| Formula | Space group | System | Method | Density of states within about 0.2 eV of the Fermi energy [states/eV per atom] | Spin polarisation near the Fermi level [%] | max. atomic spin moment ms [μB] |
|---|---|---|---|---|---|---|
| CoRh2Ir8 | C2/m | (001)-oriented surface, film 11.6 angstroms in thickness | HISS | 0.502 | -5.07 | 2.426 |